First-principles data

LaRhGe (space group P4/nmm, #129)
functional: HSE06
E$_{form}$: -1.06 eV atom⁻¹

LiBeP (space group P4/nmm, #129), [001] axis strained by +1.5%, remaining dimensions unchanged
functional: HSE06@PBE
calculated direct gap E$_g$,dir: 2.313 eV

TiV (space group Cmmm, #65), lattice parameters set to TiNb values
functional: r2SCAN-L
magnetization M: 1.37 μB/atom

Cs4Ca2TeS3 (space group Cm)
functional: HSE06
volume per atom: 41.5 A^3/atom

LaCoAs (space group I4$_1$md, #109)
functional: SCAN+rVV10
volume per atom: 21.0 A^3/atom

SrLaFe (space group Cmcm, #63)
functional: MACE-MPA-0 (machine-learned potential)
Hill shear modulus: 7.52 GPa
Hill Young's modulus E$_H$: 20.18 GPa
Poisson's ratio (Voigt–Reuss–Hill average): 0.343
longitudinal sound velocity v$_l$ (polycrystalline): 2.617 km s⁻¹
transverse elastic wave velocity in the polycrystal: 1.280 km s⁻¹
Debye temperature (elastic): 132.0 K

Cr2S3Se (space group P3m1)
functional: LDA+U
remark: without LO-TO splitting
top zone-centre optical mode: 516 1/cm

In$_2$AlGaSe$_6$ (space group P1, #1), at a pressure of 6 GPa
functional: r2SCAN
unit-cell edge length a: 6.589 Å
lattice parameter b: 6.623 Å
lattice constant c: 6.649 Å
theoretical density: 5.534 g/cm3
⟨d$_{NN}$⟩: 2.378 Å
distance from aluminum to the closest atom in its first coordination shell: 2.293 Å

V$_2$Ru (space group P$\bar{3}$m1, #164)
functional: PBEsol
volume per atom: 13.0 A^3/atom

WMoRu$_5$Ag (space group Amm2, #38)
functional: SevenNet-0 (machine-learned potential)
remark: without LO-TO splitting
top zone-centre optical mode: 234 1/cm

HgPb$_2$Sn$_2$Te$_5$ (space group Imm2, #44)
functional: TM
E$_{form}$: -0.27 eV atom⁻¹

Ga4SnSb2Se (space group I-42m)
functional: PET-OMAD-S (machine-learned potential)
Hill shear modulus: 24.91 GPa
Hill Young's modulus E$_H$: 63.44 GPa
elastic stiffness c11: 69.33 GPa
elastic stiffness c12: 36.80 GPa
elastic stiffness c13: 35.03 GPa
elastic stiffness c33: 67.23 GPa

Zr2NbC2N (space group I4/mmm)
functional: PBEsol
mean density of states in a window of roughly ±0.2 eV centred on E$_F$: 0.314 states/eV per atom
Hill shear modulus: 185.2 GPa
Hill Young's modulus E$_H$: 450.9 GPa
elastic stiffness c11: 474.5 GPa
elastic stiffness c12: 194.2 GPa
elastic stiffness c13: 111.0 GPa

YSc2GaN4 (space group Pm)
functional: PBEsol
electron effective mass: 0.73 mₑ

ScRu2P2 (space group I4/mmm)
functional: optB88-vdW
lowest zone-centre optic mode frequency (negative when imaginary): 96.77 1/cm

CoNiCu (space group I4mm)
functional: SevenNet-0 (machine-learned potential)
E$_{form}$: 0.09 eV atom⁻¹